Simulation summary

Compound	Space group	Method	Remark	Hole eff. mass (directional harmonic avg.) [m0]
Rb4ICl7	Amm2	PBEsol	doubtful	1.392
SrHOBr	#186	r²SCAN	-	1.380